First-principles data

According to HISS, an ordinary Ge–Ge bond in the vicinity of the interface of nitrided GeO<sub>2</sub> with (001) germanium (1.1 Å into the Ge from interface 2, total charge 0, reaction: among the atoms of Ge-Ge + HF, a step that breaks Ge-Ge and F-H and forms Ge-H, Ge-H and Ge-F) (remark: one path at one site in one model; not checked against measurements) has an energy of the initial state relative to the neutral site alone and HF in the gas of 0.15 eV and an energy of the final state relative to the neutral site alone and HF in the gas of 0.94 eV.
At the HISS level, a regular Ga-O bond near the interface of amorphous HfO2 on amorphous InGa3Zn2O8 (2.2 Å into the amorphous InGa3Zn2O8 from interface 1, total charge 0, reaction: Ga-O + HF → Ga-F + H-O) (remark: one path at one site in one model; the bonds that change differ from those named; an end point may not be fully relaxed; the path dips below its start; not checked against measurements) shows an energy of the initial state relative to the neutral site alone and HF in the gas of -0.20 eV.
According to HSE06, a normal Si–Si bond in the vicinity of the Si<sub>0.75</sub>Ge<sub>0.25</sub>(001)/SiO<sub>2</sub> interface (Si<sub>0.75</sub>Ge<sub>0.25</sub> at the in-plane lattice constant of Si) (1.6 Å into the Si0.75Ge0.25 from interface 1, total charge 0, reaction: Si-Si + HF → Si-F + H-Si) (remark: one path at one site in one model; not checked against measurements) has an energy of the initial state relative to the neutral site alone and HF in the gas of -0.16 eV and an energy of the transition state relative to the neutral site alone and HF in the gas of 1.98 eV.
According to HISS, non-defect In-O bond near the interface of a-In<sub>3</sub>GaZn<sub>2</sub>O<sub>8</sub> covered by a-Al<sub>2</sub>O<sub>3</sub> (3.3 Å into the amorphous In3GaZn2O8 from interface 2, total charge 0, reaction: among the atoms of In-O + HF, a step that breaks Zn-O and O-H and forms Zn-O, Zn-O and O-H) (remark: one path at one site in one model; not checked against measurements) has an energy of the initial state relative to the neutral site alone and HF in the gas of -0.74 eV and an energy of the final state relative to the neutral site alone and HF in the gas of -1.12 eV.
At the HSE06 level, a regular Si-Si bond near the interface of nitrided SiO2 on Si(001) (1.2 Å into the Si from interface 1, total charge 0, reaction: Si-Si + HF → Si-F + H-Si) (remark: one path at one site in one model; not checked against measurements) shows an energy of the initial state relative to the neutral site alone and HF in the gas of -0.21 eV, an energy of the transition state relative to the neutral site alone and HF in the gas of 1.47 eV and an energy of the final state relative to the neutral site alone and HF in the gas of -0.34 eV.
According to r2SCAN, non-defect In-O bond near the interface of a-InGaZnO<sub>4</sub> covered by a-SiO<sub>2</sub> (1.8 Å into the amorphous InGaZnO4 from interface 1, total charge 0, reaction: among the atoms of In-O + HF, a step that breaks In-O, In-O, Zn-O, Zn-F, Zn-O and O-H and forms In-O, In-F, Zn-O, Zn-O and O-H) (remark: one path at one site in one model; may include a change elsewhere in the stack; not checked against measurements) has an energy of the initial state relative to the neutral site alone and HF in the gas of -0.31 eV and an energy of the final state relative to the neutral site alone and HF in the gas of -0.39 eV.
At the r2SCAN level, non-defect Ga-O bond near the interface of a-InGaZnO<sub>4</sub> covered by a-HfO<sub>2</sub> (1.4 Å into the amorphous InGaZnO4 from interface 1, total charge 0, reaction: among the atoms of Ga-O + HF, a step that breaks Ga-O, In-O, In-O, In-O, In-F, In-O, In-O, Zn-O, Zn-O, O-Hf, O-Hf and Hf-O and forms Ga-F, Ga-O, Ga-O, Ga-O, In-O, In-O, In-O, In-O, Zn-O, O-Hf, Hf-O, Hf-O and Hf-H) (remark: one path at one site in one model; may include a change elsewhere in the stack; not checked against measurements) shows an energy of the initial state relative to the neutral site alone and HF in the gas of -1.16 eV and an energy of the final state relative to the neutral site alone and HF in the gas of 0.01 eV.
According to HISS, non-defect Si-O bond near the interface of a-SiO<sub>2</sub> covered by a-HfO<sub>2</sub> (1.3 Å into the amorphous SiO2 from interface 1, total charge 0, reaction: Si-O + HF → Si-F + H-O) (remark: one path at one site in one model; an end point may not be fully relaxed; the path dips below its start; not checked against measurements) has an energy of the initial state relative to the neutral site alone and HF in the gas of 0.09 eV.
According to r2SCAN, a regular Al-O bond near the interface of amorphous Al2O3 on amorphous InGaZnO4 (0.3 Å into the amorphous InGaZnO4 from interface 1, total charge 0, reaction: among the atoms of Al-O + HF, a step that breaks In-O, In-O, In-O, In-O, In-O, O-Al and O-H and forms In-F, In-O, In-O, In-O, In-O, O-Al and O-H) (remark: one path at one site in one model; may include a change elsewhere in the stack; not checked against measurements) has an energy of the initial state relative to the neutral site alone and HF in the gas of -0.88 eV and an energy of the final state relative to the neutral site alone and HF in the gas of -0.65 eV.
According to HSE06, non-defect In-O bond near the interface of a-InGaZn<sub>4</sub>O<sub>7</sub> covered by a-Al<sub>2</sub>O<sub>3</sub> (2.0 Å into the amorphous InGaZn4O7 from interface 2, total charge 0, reaction: among the atoms of In-O + HF, a step that breaks In-O, Zn-F, Zn-O, Zn-O, O-H and Al-O and forms In-F, Zn-O, Zn-O, Zn-F, O-Al, Al-O and O-H) (remark: one path at one site in one model; not checked against measurements) has an energy of the initial state relative to the neutral site alone and HF in the gas of 0.11 eV and an energy of the final state relative to the neutral site alone and HF in the gas of -0.55 eV.
According to r2SCAN+rVV10, a regular Si-O bond near the interface of orthorhombic Hf0.5Zr0.5O2(100) on amorphous SiO2 (0.6 Å into the amorphous SiO2 from interface 1, total charge 0, reaction: among the atoms of Si-O + HF, a step that breaks Hf-O, Hf-O, Si-O, Si-F and O-H and forms Hf-O, Hf-O, Si-F, Si-O and O-H) (remark: one path at one site in one model; may include a change elsewhere in the stack; not checked against measurements) has an energy of the initial state relative to the neutral site alone and HF in the gas of -1.21 eV and an energy of the final state relative to the neutral site alone and HF in the gas of 0.76 eV.
According to HISS, a regular Hf-O bond near the interface of amorphous HfO2 on amorphous In2O3 (2.0 Å into the amorphous HfO2 from interface 1, total charge 0, reaction: among the atoms of Hf-O + HF, a step that breaks O-H and forms O-H) (remark: one path at one site in one model; an end point may not be fully relaxed; not checked against measurements) has an energy of the initial state relative to the neutral site alone and HF in the gas of -0.93 eV and an energy of the final state relative to the neutral site alone and HF in the gas of -0.41 eV.